{"compound": "Si(111)(2×2) + 10.4 Cl/nm², adsorbed on the bare adatom–rest-atom surface", "system": "removal of one surface atom as SiCl2(g), in-plane supercell area: 1.53 nm2", "method": "r2SCAN+rVV10", "remark": "not checked against measurements; a rebuilt layer, which a real surface needn't reach; an upper bound", "minimum removal energy over the sites sampled, any ligands coming from the surface [eV]": 1.82}
{"compound": "2D α-In2Se3-like AlGaS2Se with the bottom-to-top atomic sequence S-Al-Se-Ga-S", "system": "AbBaC-stacked polar form on its own relaxed lattice, the reference polar form having its fourfold metal below", "method": "DFT-r2SCAN", "remark": "not checked against measurements", "energy relative to the polar phase [meV per 5-atom cell]": -15.86}
{"compound": "4H-SiC", "system": "titanium-beryllium pair (Ti(Si)–Be(Si)), 4H polytype, charge 0, spin 1, on the hexagonal site of Si and the quasi-cubic site of Si, about Cs symmetry, nucleus: Si with 4 C at 1.86 to 1.90 Å, 1.86 Å from the atom with the most spin, mean of 2 alike", "method": "DFT-HSE06", "remark": "the isotropic part lacks core polarization", "²⁹Si isotropic hyperfine coupling constant [MHz]": 12.7, "axial component b of the ²⁹Si hyperfine tensor (A∥ = a + 2b) [MHz]": 0.21}
{"compound": "SiHCl3* dissociation into SiHCl2* and Cl* on the Si-terminated (112) surface of tetragonal WSi2 with 14.5 preadsorbed F atoms per nm²", "system": "periodic surface cell of 1.24 square nanometres", "method": "harmonic transition-state theory on RPBE//rev-vdW-DF2", "remark": "the layer has a lower arrangement that the search missed; the surface itself rearranges; counts from the reactant's rearranged layer; the top may be too high, as its layer is in a higher form than the reactant's; may include a further rebuilding of the surface; only an estimate, as no saddle converged", "log10 of the reactive sticking coefficient at 300 °C, neglecting site blocking by the layer": -29.2}
{"compound": "amorphous HfO2 on amorphous In3GaZn2O8", "system": "Zn atom (bonded to 3 O at 2.01 to 2.15 Å and 1 In at 2.65 Å; 1.7 Å from the defect's centre; 0.1 Å into the amorphous In3GaZn2O8 from the interface) at an O vacancy (charge 0; 0.4 Å into the amorphous HfO2 from the interface) in a stack", "method": "HSE06 ΔSCF", "remark": "atoms' shifts narrowly missed their lab check; one small model of the interface", "Zn 2p binding energy shift with respect to the same atom without the defect [eV]": -0.33}
{"compound": "regular As-As bond with an added H atom near the Al2O3/As-terminated GaAs(001) interface", "system": "1.0 Å deep in GaAs, interface 1, top As-terminated GaAs(001)/Al2O3 interface", "method": "HISS", "remark": "one site in one model; not checked against measurements", "energy required to remove the H atom to a free neutral atom at fixed defect charge 0 [eV]": 1.57, "energy required to remove the H atom to a free neutral atom at fixed defect charge -1 [eV]": 2.91, "H binding energy E_b (free-atom reference, positive if bound, E_F at GaAs midgap) [eV]": 2.02, "E_b vs. free H atom (E_F = E_c of GaAs, > 0 if bound) [eV]": 2.83}
{"compound": "metathesis reaction Zr(CH3)2F2 + Al(CH3)3 → Zr(CH3)3F + Al(CH3)2F in the gas phase", "method": "collision-limit rate theory on r2SCAN-D4//ωB97X-D3(BJ)", "remark": "not checked against measurements; no saddle was found, and the real rate may be far lower", "log10 k_∞ at 100 °C (upper limit, k_∞ in cm³ molecule⁻¹ s⁻¹)": -13.8, "log10 k_∞ at 200 °C (upper limit, k_∞ in cm³ molecule⁻¹ s⁻¹)": -12.8, "log10 k_∞ at 300 °C (upper limit, k_∞ in cm³ molecule⁻¹ s⁻¹)": -12.0, "log10 k_∞ at 400 °C (upper limit, k_∞ in cm³ molecule⁻¹ s⁻¹)": -11.5}
{"compound": "O vacancy in amorphous In–Ga–O with a cation ratio In:Ga of 1:2", "system": "realization no. 4 of the 180-atom cell", "method": "DFT-HSE06", "remark": "a learned potential made the glass; not checked against measurements; corrected for the glass's own relaxation", "long-range diffusion barrier relative to the most stable site, q = +2 [eV]": 1.54}
{"compound": "gaseous ReBr3", "system": "name: rhenium tribromide", "method": "binary-encounter-Bethe (BEB) theory on G0W0 levels//ωB97X-D3(BJ)", "remark": "not checked against measurements", "rate coefficient for ionization by electron impact (Maxwell–Boltzmann distribution, k_BT_e = 2 eV) [m³/s]": 7e-16, "rate coefficient for ionization by electron impact (Maxwell–Boltzmann distribution, k_BT_e = 3 eV) [m³/s]": 5.4e-15, "rate coefficient for ionization by electron impact (Maxwell–Boltzmann distribution, k_BT_e = 5 eV) [m³/s]": 3.3e-14, "rate coefficient for ionization by electron impact (Maxwell–Boltzmann distribution, k_BT_e = 10 eV) [m³/s]": 1.5e-13}
{"compound": "[Y(C2O4)(OH)(H2O)5]⁰(aq)", "system": "dodecahedral, singlet, ligand bound by 2 carboxyl O; ligand, in any protonation state: oxalate", "method": "ωB97M-V/SMD//B3LYP-D4 with no outer waters", "min. Wiberg BO for Y–O(carboxyl)": 0.36, "largest yttrium–carboxyl oxygen Wiberg bond order": 0.38, "WBO(Y–OH)": 0.64, "Y–O_w Wiberg bond index (min)": 0.25, "largest Y–water Wiberg bond order": 0.28}
{"compound": "bare (10-10) surface of wurtzite ZnO", "system": "reaction GaMe3 → GaMe2* + Me* (dissociative adsorption), 1.34 nm² simulation cell", "method": "transition-state theory on rev-vdW-DF2//r2SCAN+rVV10", "remark": "r2SCAN+rVV10 missed its lab check on barriers; a lower path may exist", "log k (base 10, s⁻¹) referenced to the adsorbed state, T = 100 °C": 6.3, "log k (base 10, s⁻¹) referenced to the adsorbed state, T = 200 °C": 7.6, "log k (base 10, s⁻¹) referenced to the adsorbed state, T = 300 °C": 8.4, "log k (base 10, s⁻¹) referenced to the adsorbed state, T = 400 °C": 9.0}
{"compound": "Ru2Al3", "space_group": "I4/mmm", "system": "interstitial C next to a vacancy of Ru", "method": "RPBE + defect scattering theory", "remark": "not checked against measurements; only metastable, as the same atoms are lower as a pair", "Tr(Δρ_0)/(3c) (c → 0) [μΩ cm per at.%]": 70.9}
{"compound": "splitting of surface-bound HCHO into surface-bound CH2 and O on the iridium (111) surface already carrying 1.9 ethylcyclopentadienyl ligands per square nanometer", "system": "periodic surface cell of 1.61 square nanometres", "method": "RPBE//rev-vdW-DF2", "activation energy (E_a) relative to the adsorbed reactant state [eV]": 1.18}
{"compound": "Ir-site Zn in amorphous Ir45Ta55", "system": "averaged over sites", "method": "RPBE on r2SCAN geometries", "remark": "not checked against measurements; a learned potential made the glass; only 2 sites gave a value; sites were chosen for an easy hop of the host's atom", "E_b(solute–V_Ir), neighbouring pair, positive for attraction [eV]": -0.15, "E_m (hop into adjacent Ir vacancy) [eV]": 0.74}
{"compound": "the reaction CF3C(O)2CC(CF3)O* → CF3C(O)CC(CF3)O* + O* on Rh(100)", "method": "r2SCAN+rVV10//rev-vdW-DF2", "remark": "not checked against measurements", "Δ_rE for separately adsorbed species [eV]": -0.95}
{"compound": "amorphous phase of In-Ga-Zn-O with 4:1:1 cation stoichiometry", "system": "Zn atom (bonded to 5 O; to 4 O without the defect; 3.96 Å from the defect) at an O vacancy (charge +2; the missing O was bonded to 3 In; nearest metals In at 2.3 Å, In at 2.5 Å, In at 2.8 Å, In at 3.0 Å and In at 3.1 Å)", "method": "DFT-r2SCAN", "remark": "such values missed their lab check; a learned potential made the glass", "⁶⁷Zn NQCC (C_Q) [MHz]": 17.4, "asymmetry parameter η of the electric field gradient tensor": 0.60}
{"compound": "ordered Sc0.125Al0.875N", "space_group": "Cm", "system": "interstitial potassium atom (K(i)), alloy with ordered site occupancies", "method": "DFT-r2SCAN", "remark": "this charge state isn't settled", "distance between K and its nearest neighbor N in the +1 charge state [Å]": 2.19, "distance between K and its nearest neighbor N in the 0 charge state [Å]": 2.22, "distance between K and its nearest neighbor N in the -1 charge state [Å]": 2.33}
{"compound": "amorphous GeS2", "system": "reaction S-S + HCl → S-Cl + H-S of one molecule with one S-S bond, at one 2.06 Å bond picked for a low transition state, with the attacked S bonded to 1 S and 1 Ge, and the leaving S to 2 S at an angle of 107° to the bond", "method": "r2SCAN on r2SCAN+rVV10 geometries", "remark": "not checked against measurements; a learned potential made the glass", "initial-state energy (molecule next to the bond) referenced to the free gas and the bare glass [eV]": 0.10}
{"compound": "ordered In0.25Al0.75As", "space_group": "P-43m", "system": "interstitial palladium atom (Pd(i)), alloy with ordered site occupancies", "method": "r2SCAN with HSE06 band edges", "remark": "a lower state may be missing", "no-phonon line energy for electron trapping by the defect in charge state +1 [eV]": 1.96, "structural relaxation energy after a defect of charge +1 captures an electron [eV]": 0.25, "emission linewidth at room temperature for electron capture by the +1 charge state [eV]": 0.28}
{"compound": "α-quartz SiO2", "space_group": "P3221", "system": "sodium-nitrogen pair (Na(i)–N(O)), lowest-energy structure taken separately for each charge", "method": "DFT-HSE06", "remark": "not checked against measurements", "relaxation volume of the defect with charge 0 [Å³]": 22.4, "strain derivative of the formation energy in charge state 0 under tensile biaxial strain in the (001) plane [meV/%]": -109, "rate of change of the formation energy with uniaxial-stress tensile strain along [100], q = 0, lowest value over orientations [meV/%]": -81, "dE_f/dε for uniaxial stress ∥ [100] (ε > 0 in tension, q = 0, max. over orientations) [meV/%]": -17}
{"compound": "gaseous nBu", "system": "name: butyl radical", "method": "binary-encounter-Bethe (BEB) theory on G0W0 levels//ωB97X-D3(BJ)", "remark": "not checked against measurements", "total electron-impact ionization cross section at 70 eV [Å²]": 11.9, "total electron-impact ionization cross section at 100 eV [Å²]": 11.5, "total electron-impact ionization cross section at 200 eV [Å²]": 8.98, "total electron-impact ionization cross section at 500 eV [Å²]": 5.21, "total electron-impact ionization cross section at 1000 eV [Å²]": 3.14}
{"compound": "Si dangling bond (backed by one Ge, one O and one Si) near the interface of HfO2/SiO2 on Si0.5Ge0.5(001) strained to Si", "system": "0.4 Å into the Si0.5Ge0.5 from interface 4, the lower (001) face of Si0.5Ge0.5 against SiO2, total charge 0, reaction: Si-H + H′2 → Si-H′ + HH′", "method": "r2SCAN + harmonic transition-state theory", "remark": "one path at one site in one model; the products have a lower arrangement; only H's modes are counted; no tunnelling; the same calculation in HSE06 missed its lab check", "KIE (k_H/k_D) of the reverse reaction at 125 °C": 2.5, "KIE (k_H/k_D) of the reverse reaction at 400 °C": 2.2}
{"compound": "wurtzite GaN", "system": "nitrogen-scandium pair (N(i)–Sc(Ga)), lowest-energy structure taken separately for each charge", "method": "DFT-HSE06", "remark": "not checked against measurements", "defect level E(0/-1) − E_v, hydrostatic strain with ΔV/V₀ = -1.5% [eV]": 2.399, "defect level E(0/-1) − E_v, hydrostatic strain with ΔV/V₀ = +1.5% [eV]": 2.373, "(0/-1) charge transition level above the VBM at +2% biaxial strain in the (001) plane [eV]": 2.224, "defect level E(0/-1) − E_v in the most stable orientation, uniaxially stressed along [100] to -1% strain [eV]": 2.363, "defect level E(0/-1) − E_v in the most stable orientation, uniaxially stressed along [100] to +1% strain [eV]": 2.313}
{"compound": "zinc-blende GaAs", "system": "substitutional titanium impurity at the gallium site (Ti(Ga)), charge -1, spin 1, about Td symmetry, nucleus: Ti with 4 As at 2.54 Å, part of the defect and with the most spin", "method": "DD-PBE0 on HSE06 geometries", "remark": "not checked against measurements", "C_Q(⁴⁷Ti) [MHz]": 0.00}